Within DFT-r2SCAN, TiTa (P4/nmm, no. 129) is found to have a magnitude of the spin contribution to the titanium magnetic moment in the presence of SOC of 0.84 Bohr magnetons and a magnitude of the spin contribution to the tantalum magnetic moment in the presence of SOC of 0.15 Bohr magnetons. LaHfCu10 (Pmmm, no. 47) was studied in DFT-r2SCAN, where its theoretical E_gap with SO coupling equals 0.00 eV.